First-principles data

Within r2SCAN+rVV10, the reaction O-Ta(NtBu)(NMe2)2* + NH3 → O-Ta(NtBu)(NH2)(NMe2)* + HNMe2 (co-reactant's ligand exchange; following O-H* + Ta(NtBu)(NMe2)3 → O-Ta(NtBu)(NMe2)2* + HNMe2; the grafted Ta is bonded to one O of the surface) on α-cristobalite SiO2(101) surface with 4.9 single silanol groups/nm² (slab area 1.63 nm² per cell) is found to have a zero-point energy correction to the activation barrier from the adsorbed state of -0.16 eV, a vibrational zero-point contribution to the saddle-point energy relative to the reactants at infinite separation of -0.02 eV, a vibrational zero-point contribution to the adsorption energy ΔE_ads in the pre-reaction complex of 0.14 eV and a zero-point contribution to the reaction energy, with reactants and products each at infinite separation of 0.03 eV. Within r2SCAN+rVV10, the reaction N-H* + Sb(NMe2)3 → N-Sb(NMe2)2* + HNMe2 (first ligand exchange) on NH2/NH-terminated β-Si3N4(0001) (6.0 NH2 nm⁻², 6.0 NH nm⁻²) (periodic surface cell, 1.50 nm²) is found to have a zero-point energy correction to the activation energy from the adsorbed state of -0.08 eV, a change in the transition-state energy on including ZPE, versus separated reactants of -0.08 eV, a change in the pre-reaction adsorption energy on including ZPE of 0.00 eV and a ΔE_ZPE of the overall reaction, from separated reactants to separated products of -0.01 eV. The reaction NH* → N* + H* (decomposition of an adsorbed fragment; the group's H moves to a surface Ge atom that is two bonds from its site) bridging the two atoms of one dimer (Si and Si) on otherwise clean Si0.5Ge0.5(001)-(2×1) strained to the Si lattice constant (−2.0%) (periodic surface cell, 2.36 nm²) was studied in r2SCAN+rVV10 (remark: one random arrangement of the alloy), where its ZPVE correction to the activation barrier equals -0.16 eV.